Calculated properties

C vacancy with added H near the interface of nitrided SiO2 on the polar faces of 4H-SiC, depth 3.8 Å into 4H-SiC measured from interface 1, the (0001) Si face of 4H-SiC facing nitrided SiO2 / hybrid DFT (HSE06) (remark: one site in one model; the passivant doesn't stay bonded at the defect; the defect moves or rebonds away from this site) / spin-only total magnetic moment of the supercell, charge state -1: 0.00 Bohr magnetons / length of the shortest bond formed by the H atom, with C, charge state -1: 1.090 angstrom / IAO-based partial atomic charge on H at total charge -1: 0.18 e
NH-decorated O vacancy near the interface of monoclinic HfO2(001) on an amorphous SiO2 layer, d = 0.2 Å from interface 1 into m-HfO2 / hybrid DFT (HSE06) (remark: one site in one model) / spin-only total magnetic moment of the supercell, charge state 0: 0.00 Bohr magnetons